* OsCoO4 in #12: HSE06 calculated band gap 1.0 eV
* orthorhombic perovskite strontium zirconate in #62: DD-r2SCANH with spin-orbit coupling calculated band gap 6.3 eV
* disilicon dinitride oxide (Si2ON2) in #46: r2SCAN calculated band gap 5.7 eV
* HfCa3P2Se2 in #166: evGW0 calculated band gap 0.8 eV